crystal & space group & system & measured & method & remark & result \\
\hline
ordered Ga$_{0.25}$Al$_{0.75}$P$_{0.25}$As$_{0.75}$ (010) & Cm & t$_{film}$ = 6.0 Å & - & HSE06@PBE & - & calculated band gap 1.00 eV \\
Sn2Si3 & C2/m & - & - & PBEsol & - & a-axis lattice constant 7.150 Å; b-axis length 4.129 Å; c 17.29 Å \\
TiW$_{2}$VO$_{8}$ & Cm & - & - & r2SCAN & doubtful: it includes the strain energy of another functional's geometry & formation energy referenced to the Cm phases of Ti$_{3}$VO$_{8}$ and W$_{3}$VO$_{8}$ -69.46 meV/atom \\
wurtzite aluminum nitride & P6$_{3}$mc & O$_{\mathrm{N}}$ defect, (0001)-oriented, in-plane biaxial strain of +0.75%, 1 of 18 sites doped & - & PBE+D3 & doubtful: it includes the strain energy of another functional's geometry & substitution energy 0.21 eV \\
CuAl$_{5}$O$_{8}$ & Pmna & - & - & rigid-ion Morse (force field) & - & K$_{0}$ 255 GPa \\
YSc$_{2}$InN$_{4}$ (100) & I4/mmm & t$_{film}$ = 9.3 Å & - & LDA & - & calculated direct gap E$_{g}$,dir 0.917 eV \\
VTa$_{2}$NbO$_{8}$ & Cmm2 & - & - & PBE & - & formation energy from the elements -2.62 eV per atom \\
ordered WSe$_{0.25}$S$_{1.75}$ & - & atomically thin sheet & - & HSE06@PBE & doubtful & conduction band minimum below the vacuum level 3.43 eV \\
Al11GeH36 & C2/m & - & - & PBE & doubtful: the moment doesn't fit the electron count, so bands are partly filled on this k-mesh & highest spin magnetic moment among all atomic sites 0.046 μB \\
ScInO$_{3}$ (11$\bar{2}$0) & R3c & t$_{film}$ = 10.7 Å & - & LDA & - & mean NN distance 2.033 Å; z$_{max}$ − z$_{min}$ of the slab's atomic positions 9.576 Å; shortest interatomic contact 1.965 Å \\
TiCoSi$_{4}$ & Amm2 & - & - & r2SCAN+rVV10 & - & calculated band gap 0.00 eV \\
luzonite AlGa3As4 & P-43m & - & - & r2SCAN & - & V/N 22.9 Å3/atom \\
ordered CdS$_{0.6}$Se$_{0.2}$Te$_{0.2}$ & R3m & - & - & PBEsol & - & formation energy from the elements -0.53 eV per atom \\
LaTh$_{3}$Zn$_{2}$ & Fmm2 & - & - & PBEsol & - & K$_{0}$ 67 GPa \\
VNbO4 & I-4m2 & (100) surface, 5.8 Å film & - & PBEsol & doubtful & DOS within ~0.2 eV of E$_{F}$ 0.261 states/eV per atom; spin polarization near the Fermi level 60.97 % \\
ordered Zr$_{0.5}$Ti$_{0.5}$Se$_{2}$ & Cmmm & - & - & PBEsol & - & DOS within ~0.4 eV of E$_{F}$ 0.262 states/eV per atom \\
4H-germanium & P6$_{3}$/mmc & neutral V$_{\mathrm{Ge}}$ defect (site 1 of 2), -3% biaxial (0001) strain, 32-atom supercell, elemental reference states & - & SevenNet-0 (machine-learned potential) & - & E$_{form}$ 0.94 eV \\
A-type yttrium oxide & P$\bar{3}$m1 & - & Y2O3 (cubic, Ia-3): band gap = 5.6 eV & PBEsol & - & calculated widest band gap in the vicinity of the Fermi level 4.095 eV; calculated HOMO-LUMO gap 4.095 eV \\
Zn$_{2}$CdHg$_{3}$Te$_{6}$ & Cm & - & - & r2SCAN & - & formation energy from the elements -0.36 eV per atom \\
zinc blende gallium phosphide & - & - & band gap = 2.3 eV (zincblende, 300 K) & GW (G₀W₀@PBE) & - & calculated band gap 1.99 eV \\
beta-Si3N4 & P63/m & neutral Si vacancy, 28-atom cell & - & PBE+D3 & - & net spin magnetization integrated over the cell 3.976 μB; highest spin magnetic moment among all atomic sites 1.001 μB \\
zinc blende Si$_{0.5}$Sn$_{0.5}$ (110) & - & hydrogen-terminated film, 8.5 Å thick & - & PBE & doubtful: it includes the strain energy of another functional's geometry & surface energy γ relative to the bulk crystal and gas-phase H$_{2}$ 0.291 J m⁻² \\
Li2MnFeAs2O8 & Pmc21 & - & - & PBE+U & not the ground state & net magnetic moment μ 0.64 Bohr magnetons per atom \\
ordered Mg$_{0.5}$Cd$_{0.5}$PbO$_{2}$ & I4mm & - & - & PBE & - & orientationally averaged effective hole mass (harmonic average) 1.059 m_0 \\
K2PtCl4 & P4/mmm & - & - & HSE06 & - & calculated widest band gap in the vicinity of the Fermi level 3.401 eV; calculated HOMO-LUMO gap 3.401 eV \\
ordered ZnSe$_{0.5}$Te$_{0.5}$ (11$\bar{2}$0) & P3m1 & t$_{film}$ = 10.3 Å & - & LDA & - & conduction band minimum below the vacuum level 3.97 eV \\
orthorhombic tridymite (SiO2) & C2221 & (110) surface, 13.2 Å film & SiO2 (amorphous): electron affinity = 0.9 eV (300 K, approximate) & HSE06@PBE & - & conduction band minimum below the vacuum level 4.41 eV \\
marcasite iron ditelluride & Pnnm & - & - & PBE & - & DOS within ~0.4 eV of E$_{F}$ 0.317 states/eV per atom \\
ordered Si$_{0.5}$Ge$_{0.5}$ (010) & Pmm2 & hydrogen-terminated film, 5.9 Å thick & - & LDA & - & valence band maximum below the vacuum level 4.52 eV \\
CdI2-type platinum diselenide & - & - & - & LDA & - & DOS within ~0.2 eV of E$_{F}$ 0.267 states/eV per atom \\
CuTe2Cl & P21/c & sheet, 2 layers & - & PBE+D3(BJ) & - & cleavage energy 0.46 J m⁻² \\
Zr$_{3}$NbB$_{8}$ & P6/mmm & - & - & PBE & - & V/N 10.0 Å3/atom \\